First-principles data

InMe2(OiPr) adsorbed on α-cristobalite SiO2(101) with 4.9 single silanols per nm², coverage 0.61 per nm², intact; r²SCAN+rVV10 (remark: this method missed its lab check; counts from the monomer, though the vapour can be largely dimers; at best metastable, as a reacted form is lower in r2SCAN+rVV10); adsorption energy (negative if bound): -1.72 eV